Formula	Space group	System	Theory	Remark	Result
near-interface Si dangling-bond defect backed by one Si and two O in SiO2 on Si(111)	-	1.4 Å into the amorphous SiO2 from interface 1, total charge 0, reaction: Si-H + HF → Si-F + H2	r2SCAN + transition-state theory with a kT/h prefactor	one path at one site in one model; not checked against measurements	log10 of the zero-point-energy-corrected forward reaction frequency in Hz (s⁻¹) at 125 °C 2.1; log10 of the zero-point-energy-corrected forward reaction frequency in Hz (s⁻¹) at 400 °C 6.7
amorphous In-Ga-Zn oxide (In:Ga:Zn = 2:1:1)	-	O atom (of a hydroxyl; neighbours Zn at 2.10 Å (which has 4 O), In at 2.21 Å (5 O), In at 2.28 Å (5 O); H at 1.007 Å; 1.01 Å from the defect) at interstitial H (charge +1; as a hydroxyl; nearest metals Ga at 2.5 Å, Zn at 2.6 Å, In at 2.7 Å, Zn at 2.8 Å and In at 3.0 Å), 1 eV broadening, energy scale calibrated to ZnO's measured peak	r2SCAN with half a core hole	not checked against measurements; a learned potential made the glass; includes a lasting rearrangement of the glass	peak absorption cross section at the oxygen K edge (1st peak out of 3) 0.81 Mb; O K-edge absorption cross section at the 2nd of 3 peaks 1.34 Mb; O K-edge XANES intensity at the top of peak 3 of 3 (as a cross section) 0.49 Mb
elementary step MoO2Cl2* → MoO2Cl* + Cl* on NH-covered Mo(321) with 12.6 preadsorbed NH per nm²	-	slab area 1.11 × 10⁻¹⁴ cm² per cell	RPBE//rev-vdW-DF2	a bond is so stretched that an adsorbate may be little more than its pieces; it may split as it lands; the saddle has no imaginary mode on a rigid slab; the top lies below the separated reactants or products	forward barrier Ea,fwd, referenced to the adsorbed reactant -0.05 eV
parallel bilayer of H-WTe2 on HfS2 in AbC AbA stacking	-	stacking listed bottom to top, anions in uppercase, layers strained to a common in-plane lattice constant	r2SCAN+rVV10	not checked against measurements; rough, as the gap is nearly or fully closed	valence band maximum at the K point with respect to the top-surface vacuum level -4.925 eV; layer 1 contribution to the VBM (layers counted from the bottom) 0.00 %; layer 2 contribution to the VBM (layers counted from the bottom) 100 %; M-valley conduction band edge Ec relative to the vacuum level on the upper side -4.904 eV; share of the CBM partial charge density in layer 1 from the bottom 98 %; share of the CBM partial charge density in layer 2 from the bottom 2 %
CuAl2	I4/mcm	freestanding (110) thin film (t = 3.11 nm), 29-layer slab, Al-terminated on both sides, outermost Al–Al interlayer spacing 1.35 Å before relaxation, ordered H adlayer on the top surface at 4.9 atoms/nm², transport along [001] at 300 K	DFT-r2SCAN	not checked against measurements	ballistic-limit G/W 28.6 G₀/nm; area-specific ballistic conductance G_bal/A 0.714 ×10¹⁵ S/m²; bulk-normalized ballistic conductance per area 0.640; conductivity normalised by its bulk value at the same constant τ 0.518; G_bal/G_bal,clean along the same crystal direction 0.811
thermal ALD of Ir on Ir(100) from Ir(MeCp)(chd), then H2	-	doses: 10 Pa for 2 s then 100 Pa for 10 s, with 5 s purges, chd: 1,3-cyclohexadiene	a mean-field microkinetic model on rev-vdW-DF2 (worse than guessing on published processes)	this model missed its lab check; the precursor already loosens a ligand as it lands; the model has no sink for the precursor's carbon, so any that stays limits growth; no sign that the precursor is stable; the precursor may go on decomposing, so the real window may end far lower; the film may be impure	highest temperature of the ALD window, scanned from 50 to 400 °C 400 °C
the product complex of the gas-phase protolysis Ru(CH3)Cp(CO)2 + N2H4 → Ru(NH2NH)(CH3)(CO)2 + CpH	-	singlet	ωB97M-V//ωB97X-D3(BJ)	not checked against measurements	ΔH_298 with respect to the isolated reactants 68.5 kJ/mol
CCHCHCHC* → CCHCCHC* + H* on Si-terminated TiSi(210) (b < c < a)	-	-	r2SCAN+rVV10//rev-vdW-DF2	the same calculation in rev-vdW-DF2 missed its lab check	forward barrier Ea,fwd, referenced to the adsorbed reactant 1.21 eV
Ni	Fm-3m	step along [011] on the (100) surface, unreconstructed, one layer high, from the vicinal (3 -1 1) surface with terraces 3.7 Å wide	DFT-PBEsol	the same calculation in r2SCAN+rVV10 missed its lab check	step energy per repeat unit along the edge 217 meV; step energy per unit length 88.6 meV/Å
P-4m2 Si3Ge with 3.8×10²⁰ B atoms/cm³ occupying 1.04% of the Si positions	-	ordered alloy, q = 0 dopants in a periodic supercell, 4 Si first neighbours, undoped-host r2SCAN lattice parameters, -42m site symmetry, scalar-relativistic	DFT-r2SCAN	not checked against measurements; another form is close in energy, and other methods may prefer it	E_VBM − EF (pristine host, rigid bands, equal hole concentration) 0.187 eV; rigid-band density of states at the Fermi level of the undoped host at the same hole concentration 3.4e+21 per eV per cm³
Al3Sc	Pm-3m	Ca migration by the vacancy mechanism, on Al's site, paired with a vacancy of Al, rich limits set by the pure elements or spontaneous vacancies, ignoring other compounds	DFT-r2SCAN	this method missed its lab check; diffusion in real samples may be far faster	diffusion activation energy at the equilibrium vacancy concentration under Al-rich conditions 2.51 eV; diffusion activation energy at the equilibrium vacancy concentration under Sc-rich conditions 1.86 eV
a single Si adatom on Pd(100)	-	-	DFT-PBEsol	not checked against measurements	Eb of the adatom relative to the free atom (negative = bound) -7.507 eV